First-principles data

The (110) surface plane of orthorhombic mercuric selenide (HgSe) in Pmn21 (7.8 Å thick) was studied in sX-LDA, where its electron affinity χ equals 4.73 eV.